We ran DFT-PBE on TiW4 in R-3m and found that its crystal density is 16.25 g/cm³, its average nearest-neighbor distance ⟨d_NN⟩ is 2.729 Å, its a-axis length is 4.478 Å, its c-axis length is 13.83 Å and its average distance from the Ti site to its 8 nearest neighbors is 2.767 Å.

We ran DFT-PBEsol on Li3Hg in #225 (biaxial ε_∥ = -0.8%, (110) plane) and found that its crystal density is 5.436 g/cm³, its average nearest-neighbor distance ⟨d_NN⟩ is 2.787 Å, its minimum first-shell distance around Hg is 2.789 Å, its longest center-to-vertex distance in the Hg coordination polyhedron is 2.812 Å and its perpendicular strain ε_⊥ along the (110) normal is 0.553 %.

We ran DFT-PBE on NaLuZr2O6 in #225 and found that its crystal density is 5.682 g/cm³, its average nearest-neighbor distance ⟨d_NN⟩ is 2.227 Å, its a-axis length is 8.227 Å and its average distance from the Lu site to its 12 nearest neighbors is 2.909 Å.

We ran DFT-PBEsol on Pb2NbSnO6 in P4/mmm and found that its crystal density is 8.857 g/cm³, its average nearest-neighbor distance ⟨d_NN⟩ is 2.182 Å, its a-axis length is 4.077 Å, its c-axis length is 8.143 Å and its average distance from the Nb site to its 6 nearest neighbors is 2.016 Å.